compound & symmetry & case & theory & result \\
\hline
La7YO12 & Pm & at 12 GPa & PET-OMAD-S (machine-learned potential) & volume 13.9 A^3/atom \\
PtSn$_{2}$VS$_{8}$ & P2/m & - & r²SCAN+rVV10 & magnetization M 0.08 μB per atom \\
NiP & Pnma & cell parameters taken from RuP & PBEsol+DMFT & long-time d-shell moment in the paramagnet (maximum over sites) 0.070 μB; maximum short-time (τ = 0) d-shell moment 1.031 μB; m*/m$_{band}$ 1.186 \\
Ni$_{2}$LaS$_{4}$ & I4$_{1}$/a & AFM, alternating (110) planes & PBEsol & density 5.099 g/cm3; average nearest-neighbor distance 2.280 Å \\
SrAu2GeS4 & I222 & - & revPBE0 & onset of the high-absorption region (α ≥ 10/μm) 3.712 eV; R(589 nm) 20.93 %; 589 nm refractive index 2.687; k (589 nm) 0.000; 193 nm refractive index 2.630; k (193 nm) 1.726 \\
AlSiO3 & P-31m & +2% uniaxial strain along [1-100] & TASK & effective mass of electrons 1.29 m0 \\
RhTlSe$_{2}$ & R$\bar{3}$m & - & PBEsol & Debye temperature (elastic) 183.7 K \\
Sr2ZrSnO6 & Pmm2 & - & PBE0@PBE & computed E$_{gap}$ 5.10 eV \\